Computed values

(010) surface of α-MoO3 with 1.5 HCl per nm² adsorbed on the clean surface, 1.29 nm² slab cell
functional: r²SCAN+rVV10
remark: from a provisional projection; the slab may be too thin
mean ICOHP per H–Cl bond, added H with 1 Cl neighbours: -7.81 eV
ICOBI bond index of the H–Cl bonds, averaged over added H with Cl coordination number 1: 0.89